| Crystal | Symmetry | Theory | Result |
|---|---|---|---|
| NbRu2Au | P4/mmm | r2SCAN | absorption of a small sphere in water (400 to 700 nm) 6.7 μm²/μm³; absorption of a small sphere in water (700 to 1350 nm) 2.6 μm²/μm³ |
| CoBaF$_{4}$ | Cc, no. 9 | r2SCAN+U shifted to the HSE06 gap | refractive index at 589 nm (along b) 1.54; refractive index at 589 nm (along c) 1.56; refractive index at 589 nm (along a) 1.57 |
| Sc$_{4}$SiS$_{2}$ | Cmcm, no. 63 | r2SCAN | shear modulus 52.0 GPa; Young's modulus 132 GPa; Poisson ratio 0.27; density 3.35 g/cm³; hydrostatic bulk modulus 95.1 GPa; universal anisotropy index 0.44 |
| Cu$_{3}$AgF$_{9}$ | P2$_{1}$/m, no. 11 | r2SCAN | magnetic moment 0.1 μB per atom |
| Mn$_{3}$Si$_{2}$Se$_{6}$ | P$\bar{3}$1c, no. 163 | r2SCAN | volume 22 Å³ per atom |
| Zn$_{3}$K$_{2}$SiAs$_{4}$ | C222, no. 21 | r2SCAN | electron effective mass 0.26 electron masses |
| Al$_{4}$CoSr | Pmma, no. 51 | r2SCAN | elastic constant (C44) 68.2 GPa; elastic constant (C55) 37.3 GPa; elastic constant (C66) 80.6 GPa |
| ZnRhZr | P$\bar{6}$2m, no. 189 | r2SCAN | absorption of a small sphere in water (400 to 700 nm) 12 μm²/μm³; absorption of a small sphere in water (700 to 1350 nm) 5.9 μm²/μm³ |
| BaAuBi | P63/mmc | r2SCAN+rVV10 | states at Fermi level with spin-orbit coupling 0.04 per eV per atom |
| Ce$_{2}$CmO$_{6}$ | P$\bar{3}$m1, no. 164 | HSE06 | calculated band gap 0.6 eV |
| CoWNb | Fddd, no. 70 | r2SCAN | plasma frequency 2.68 eV; rms Fermi velocity 1.95 ×10⁵ m/s; resistivity times mean free path 14.7 ×10⁻¹⁶ Ω m²; lowest plasma frequency 2.09 eV; highest plasma frequency 3.16 eV; resistivity times mean free path along best axis 11.2 ×10⁻¹⁶ Ω m² |
| InIr$_{4}$Sr$_{2}$Ge$_{3}$ | P$\bar{4}$m2, no. 115 | r2SCAN | formation energy -0.6 eV per atom |